Computed values

According to HSE, Nb₅Cr (Cmmm, orthorhombic) (remark: without LO-TO splitting) has a highest Γ-point phonon frequency of 258 cm-1.
According to EV93, GaNbO4 (C2/m) has a calculated band gap E_g of 3.72 eV.
According to AM05, BaCaZn₂Pb₂ (P3̄m1, trigonal) has a DOS within ~0.2 eV of E_F of 0.256 states/eV per atom.
At the HSE level, HfGaSb (P4/nmm, tetragonal) shows a V/N of 21.2 Å³ per atom.